{"compound": "non-crystalline La–O (40 at.% La and 60 at.% O)", "system": "Cu interstitial (Cu_i), avg. over sites", "method": "hybrid DFT (HSE06)", "remark": "this method failed its lab check; a learned potential made the glass", "transition level above valence band (+3/+2) [eV]": 0.72, "transition level below conduction band (+3/+2) [eV]": 4.03, "transition level above valence band (+2/+1) [eV]": 1.52, "transition level below conduction band (+2/+1) [eV]": 3.22, "transition level above valence band (+1/0) [eV]": 4.09, "transition level below conduction band (+1/0) [eV]": 0.66}
{"compound": "non-crystalline As0.49Se0.51", "method": "r2SCAN+rVV10", "remark": "a learned potential made the glass", "harmonic heat capacity (100 K) [J/(g K)]": 0.224, "harmonic heat capacity (150 K) [J/(g K)]": 0.269, "harmonic heat capacity (200 K) [J/(g K)]": 0.290, "harmonic heat capacity (250 K) [J/(g K)]": 0.301, "harmonic heat capacity (300 K) [J/(g K)]": 0.308, "harmonic heat capacity (400 K) [J/(g K)]": 0.315}
{"compound": "amorphous Ge57Ba43 oxide", "method": "r2SCAN+rVV10", "remark": "a learned potential made the glass", "density [g/cm³]": 4.873, "Young's modulus [GPa]": 49.827, "mean coordination of the cations": 5.591, "mean bond length [Å]": 2.364, "formation energy [eV/atom]": -2.365}
{"compound": "non-crystalline Ge0.15Te0.5S0.35", "method": "r2SCAN+rVV10", "remark": "a learned potential made the glass; the alloy has partly unmixed", "static dielectric constant": 18.5}
{"compound": "non-crystalline In0.81Mg0.19O1.405", "method": "r2SCAN+rVV10", "remark": "a learned potential made the glass", "density [g/cm³]": 6.395, "Young's modulus [GPa]": 109.814, "mean coordination of the cations": 5.464, "mean bond length [Å]": 2.140, "formation energy [eV/atom]": -1.949}
{"compound": "non-crystalline Hf0.67Ti0.23Nb0.1O2.05", "method": "r2SCAN+rVV10", "remark": "a learned potential made the glass", "density [g/cm³]": 7.682, "Young's modulus [GPa]": 131.543, "mean coordination of the cations": 6.196, "mean bond length [Å]": 2.066, "formation energy [eV/atom]": -3.530}
{"compound": "non-crystalline Hf0.47Zr0.28Ta0.13Al0.12O2.005", "method": "r2SCAN+rVV10", "remark": "a learned potential made the glass; this method failed its lab check; its conductivities tend to be low", "Allen-Feldman thermal conductivity (600 K) [W/(m K)]": 1.01}
{"compound": "non-crystalline Zr0.57Ta0.43O2.215", "method": "r2SCAN+rVV10", "remark": "a learned potential made the glass; this method failed its lab check; its conductivities tend to be low", "Allen-Feldman thermal conductivity (600 K) [W/(m K)]": 1.02}
{"compound": "amorphous Ge26Sn10Se64", "method": "r2SCAN+rVV10", "remark": "a learned potential made the glass", "mean Born charge (Ge) [e]": 2.45, "mean Born charge (Se) [e]": -1.42, "mean Born charge (Sn) [e]": 2.73}
{"compound": "non-crystalline Ta0.87Ti0.07Ga0.06O2.405", "method": "DFT (r2SCAN)", "remark": "a learned potential made the glass", "static dielectric constant": 17.039}
{"compound": "non-crystalline Al–N–O (42.9 at.% Al, 14.3 at.% N and 42.9 at.% O)", "system": "H interstitial (H_i), avg. over sites", "method": "hybrid DFT (HSE06)", "remark": "this method failed its lab check in oxides; a learned potential made the glass; the carrier often lies away from the defect", "transition level above valence band (0/-1) [eV]": 1.94, "transition level below conduction band (0/-1) [eV]": 2.63}
{"compound": "non-crystalline Si0.35Se0.65", "method": "r2SCAN with HSE06's shift", "remark": "a learned potential made the glass", "refractive index at 1550 nm": 2.145}
{"compound": "non-crystalline Al–Hf–O (25 at.% Al, 12.5 at.% Hf and 62.5 at.% O)", "system": "P replacing Al (PAl)", "method": "hybrid DFT (HSE06)", "remark": "this method missed its lab check; a learned potential made the glass", "standard deviation over sites of the vertical level above valence band (charge +1 to +2) [eV]": 0.44, "standard deviation over sites of the vertical level above valence band (charge +1 to 0) [eV]": 0.38, "standard deviation over sites of the vertical level above valence band (charge 0 to +1) [eV]": 0.36, "standard deviation over sites of the vertical level above valence band (charge -1 to 0) [eV]": 0.33}
{"compound": "amorphous La39Si36Al25 oxide", "method": "r2SCAN+rVV10", "remark": "a learned potential made the glass", "density [g/cm³]": 4.35}
{"compound": "non-crystalline Sb0.13Te0.37Se0.23S0.27", "method": "r2SCAN+rVV10", "remark": "a learned potential made the glass", "harmonic heat capacity (100 K) [J/(g K)]": 0.203, "harmonic heat capacity (150 K) [J/(g K)]": 0.235, "harmonic heat capacity (200 K) [J/(g K)]": 0.251, "harmonic heat capacity (250 K) [J/(g K)]": 0.259, "harmonic heat capacity (300 K) [J/(g K)]": 0.264, "harmonic heat capacity (400 K) [J/(g K)]": 0.270}
{"compound": "amorphous Si53N26H13O8 at 2.185 g/cm³", "method": "r2SCAN+rVV10", "remark": "a learned potential made the glass", "pressure [GPa]": -1.5}